First-principles data

Compound, Space group, System, Method, Remark, Base-10 logarithm of the number of vacancies per host atom needed to bind half of the carbon atoms at 100 °C, Base-10 logarithm of the number of vacancies per host atom needed to bind half of the carbon atoms at 400 °C, Base-10 logarithm of the number of vacancies per host atom needed to bind half of the carbon atoms at 800 °C
ZrB2, P6/mmm, C trapped at a vacancy of Zr, RPBE on rescaled r2SCAN geometries, not checked against measurements, -17.7, -10.5, -7.2